First-principles data

We ran r2SCAN on the Ni1 O3 Y1(001) surface (space group Pnma) and found that its work function φ is 5.54 eV.
We ran r2SCAN on the (110) surface of NiPt8 (space group I4/mmm) and found that its work function φ is 5.62 eV.